Cu$_2$FeO$_4$ (copper iron oxide) in I4$_1$/amd (transition: Curie) was studied in PBE linear response, mean field, where its Curie temperature T$_C$ in the mean-field approximation (linear-response method) equals 1235 K.
Sr2CrRuO6 in R-3 (transition: Curie) was studied in r2SCAN linear response, mean field, where its Curie temperature T$_C$ in the mean-field approximation (linear-response method) equals 766 K.
Ni$_8$H (nickel hydride) in Fm-3m (transition: Curie) was studied in PBE linear response, mean field, where its Curie temperature T$_C$ in the mean-field approximation (linear-response method) equals 469 K.
Fe$_5$Al$_4$ intermetallic in I4/mmm (transition: Curie) was studied in PBE linear response, mean field, where its Curie temperature T$_C$ in the mean-field approximation (linear-response method) equals 1128 K.